r²SCAN run on MgFe₆P₄ [P6̄m2] finished: density of states within about 0.4 eV of the Fermi level = 0.855 states/eV per atom
GGA-PBEsol run on Y₄AgIn [P4/mmm], Pt substitutional on Ag, 1-in-4 replacement finished: density of states within about 0.4 eV of the Fermi level = 1.193 states/eV per atom
HSE run on MgIrRhAl [F4̄3m], neutral Al antisite on the Ir site, supercell of 32 atoms finished: density of states within about 0.4 eV of the Fermi level = 0.171 states/eV per atom
r²SCAN run on ThCd₂ [P6/mmm], In substitutional on Cd, with 8.33% indium finished: density of states within about 0.4 eV of the Fermi level = 0.720 states/eV per atom
r2SCAN+SOC run on Sr₂PdCu₄Sb₃ [C222], As substitutional on Sb (4-fold site), 1-in-9 replacement finished: density of states within about 0.4 eV of the Fermi level = 0.281 states/eV per atom
GGA-PBEsol run on AgF3 [Im-3], neutral O interstitial, 32-atom cell finished: density of states within about 0.4 eV of the Fermi level = 0.323 states/eV per atom
HSE run on TaNb₄Ge₃ [C2/c] finished: density of states within about 0.4 eV of the Fermi level = 0.411 states/eV per atom
HSE run on ScHf₂Ga₉ [P4/mmm] finished: density of states within about 0.4 eV of the Fermi level = 0.288 states/eV per atom